First-principles data

1. [OV]⁰ point defect in the 3C polytype of SiC at (−0.7, −0.7, −2) percent strain: our DFT code (r2SCAN) 0–0 transition energy 1.493 eV, total Huang–Rhys factor S 2.08, radiative lifetime 19.8 ns
2. NV⁻ in 3C-SiC with cap Ge+Ge and back C at (−2, −2, −0.5)% strain: VASP (PBE, k-mesh) 0–0 transition energy 0.9641 eV, radiative lifetime 110 ns, Stark dipole moment along z 1.30 D